Formula; System; Theory; Remark; n_s(defect) − n_s(no defect) within the same atom's sphere
non-crystalline Ga-Zn oxide of metal composition Ga:Zn = 1:2; "Ga atom (with a share of the trapped electrons; neighbours O at 1.90, 1.91 and 1.94 Å; nearest metal Zn at 2.44 Å; 2.34 Å from the defect) at interstitial H (charge -1; as a hydroxyl; nearest metals Ga at 2.3 Å, Ga at 2.5 Å, Ga at 2.5 Å, Zn at 3.0 Å and Zn at 3.5 Å)"; r²SCAN; "a learned potential made the glass; metals trap two of the electrons, and in HSE06 such forms are almost never as stable as charge +1"; 0.13
amorphous In-Ga-Zn oxide (In:Ga:Zn = 5:1:3); "In atom (with a share of the trapped electrons; neighbours O at 2.14, 2.26, 2.28, 2.34 and 2.39 Å; nearest metal In at 2.86 Å; 2.01 Å from the defect) at an O vacancy holding one H (charge -1; as H on metal; the missing O was bonded to 3 In and 1 Zn; nearest metals In at 2.0 Å, In at 2.0 Å, Zn at 2.3 Å, In at 2.5 Å and In at 3.7 Å)"; r²SCAN; "a learned potential made the glass; it may ionize in a larger cell; metals trap two of the electrons, and in HSE06 such forms are almost never as stable as charge +1"; 0.07